First-principles data

formula; symmetry; case; functional; remark; result
amorphous In-Ga-Zn oxide (In:Ga:Zn = 2:1:3); -; "Zn atom (neighbours O at 1.93, 1.99, 2.14 and 2.36 Å; H at 1.77 Å; nearest metal Zn at 2.88 Å; 1.77 Å from the defect) at an O vacancy holding one H (charge +1; as H on metal; the missing O was bonded to 2 In and 1 Zn; nearest metals Zn at 1.8 Å, In at 2.0 Å, In at 2.3 Å, In at 3.3 Å and Zn at 3.5 Å)"; HSE06 ΔSCF on r²SCAN geometries; "not checked against measurements; a learned potential made the glass; without the cell's charged background, about 0.2 eV higher per unit of positive charge"; Zn 2p XPS binding energy shift vs. the mean over Zn atoms in the defect-free film 0.31 eV
bare Rh(111) slab; -; Cl atom (bonded to H, and to Rh of the surface) of intact adsorbed HCl, coverage 1.01 per nm²; PBEsol ΔSCF on r²SCAN+rVV10 geometries; at best metastable, as a reacted form is lower; Cl 2p3/2 binding energy (referenced to the Fermi level, calibrated to one measured line) 200.23 eV
zinc blende GaN with Mg on 16.7% of the cation sites and Ti on 16.7% of the cation sites; -; stress-free, one quasi-random Ga32Mg8Ti8N48 cell; DFT (r2SCAN); not checked against measurements; unit-cell parameter a 4.548 Å
cubic scandium trialuminide; Pm-3m; point defect Cu(Al); optB86b-vdW on r²SCAN geometries; not checked against measurements; Cu impurity formation energy, referenced to bulk Cu and bulk Al 0.05 eV
aq. HO2⁻ oxidation of SiH2(OH)-SnH3 (Si-Sn bond, cluster model for SiGeSn); -; 3 further explicit waters, etchant at 1 mol/L, multistep oxidation; PBE0-D3(BJ)/SMD//B3LYP-D4; this method missed its lab check; product-complex free energy at 25 °C, referenced to the free reactants -440.8 kJ mol⁻¹
SiFClBr + H⁻ channel of DEA to gaseous SiHFClBr; -; -; PBE0-D3(BJ)//ωB97X-D3(BJ); not checked against measurements; 0 K thermochemical limit for the reaction 3.15 eV
monoclinic HfO2; P21/c; interstitial Fe, charge +3, 3 unpaired electrons, no free-carrier scattering, 1e20 defects/cm³, averaged over directions; PBEsol (partly with r²SCAN force constants) + T-matrix and Boltzmann transport; "the same calculation in r2SCAN missed its lab check on dopants that give free carriers; the defect's scattering is probably a little low; leaves out scattering by the defect's spin or reorientation; the host's anharmonic force constants fit less well than usual"; phonon thermal conductivity at room temperature including only the defect's force-constant perturbation and not its mass 10.4 W/(m K)
ZnInGaO4; R3m; interstitial F, ordered model, charge -1, no free-carrier scattering, 1e20 defects/cm³, averaged over directions; HSE06 (partly with r²SCAN force constants) + T-matrix and Boltzmann transport; "the same calculation in r2SCAN missed its lab check on dopants that give free carriers; the defect's scattering is probably a little low; the real, disordered material conducts heat much less well"; phonon thermal conductivity at room temperature including only the defect's force-constant perturbation and not its mass 22.2 W/(m K)
reaction Co(acac)* + H* → Co* + Hacac* on Al/Co-terminated CoAl(110); -; Hacac: acetylacetone (enol), acac: acetylacetonate; harmonic transition-state theory on r²SCAN+rVV10//rev-vdW-DF2; "the same calculation in rev-vdW-DF2 missed its lab check on barriers; the energy of spin polarization is rev-vdW-DF2's; the program warned about an electronic state; may be too high, as its change with spin is borrowed; only an estimate, as no saddle converged; the slab's lower magnetic state isn't used"; "log₁₀(k1/s⁻¹), forward step, per site with θ = 1 for each adsorbed reactant, T = 200 °C -16.2; log₁₀(k1/s⁻¹), forward step, per site with θ = 1 for each adsorbed reactant, T = 300 °C -10.9; log₁₀(k1/s⁻¹), forward step, per site with θ = 1 for each adsorbed reactant, T = 400 °C -7.1; log10 of the reverse rate constant in s⁻¹ at 300 °C, per site at unit coverages 1.8"
bare (10-10) face of AlN; -; "C atom (bonded to 3 H and C; one of 2 alike) of intact adsorbed iPrOH, coverage 1.08 per nm²"; r²SCAN ΔSCF on r²SCAN+rVV10 geometries; "not checked against measurements; at best metastable, as a reacted form is lower"; "core-level C 1s binding-energy shift (relative to C bonded to 3 H and C in gaseous iPrOH) -0.16 eV; initial-state part of the C 1s shift (relative to C bonded to 3 H and C in gaseous iPrOH) 1.14 eV; final-state (screening) part of the C 1s shift (relative to C bonded to 3 H and C in gaseous iPrOH) -1.30 eV"
isolated system of one neutral magnesium atom and one neutral xenon atom; -; lowest electronic state found, relative to the separate atoms; scalar-relativistic MP2; not checked against measurements; "potential energy of interaction with the atoms 0.5 Å apart 1237.1 eV; potential energy of interaction with the atoms 0.6 Å apart 736.5 eV; potential energy of interaction with the atoms 0.7 Å apart 457.6 eV; potential energy of interaction with the atoms 0.8 Å apart 284.9 eV; potential energy of interaction with the atoms 0.9 Å apart 182.2 eV; potential energy of interaction with the atoms 1 Å apart 121.4 eV"
amorphous In-Ga-Zn-O (In:Ga:Zn = 4:1:1); -; O atom (of those within 4 Å) whose 1s level changes most at an O vacancy holding one H (charge +1); DFT (r2SCAN); "such values missed their lab check; a learned potential made the glass; some sites include a lasting rearrangement of the glass"; "¹⁷O C_Q magnitude (mean of 12 sites) 3.35 MHz; minimum magnitude of the ¹⁷O quadrupolar coupling constant C_Q over 12 sites 1.74 MHz; ¹⁷O C_Q magnitude (max of 12 sites) 5.41 MHz; 1σ scatter of absolute ¹⁷O C_Q values over 12 sites 1.20 MHz"